Computed values

When carbon interstitial at an ⟨a⟩ edge dislocation with {10-10} glide plane in zirconium (Zr) (P63/mmc, no. 194) (b = 1/3⟨11-20⟩, line direction [0001], slip plane (1-100), one defect per 10.2 Å of dislocation line) is calculated with PBEsol, the nearest-neighbor distance of C at the dislocation core is 2.23 Å, the Löwdin Q(C), core site is -0.69 e, the core-centre distance of the minimum-energy site is 4.1 Å and the percentage excess in Voronoi volume at its preferred site in the pristine core is 3.5 %.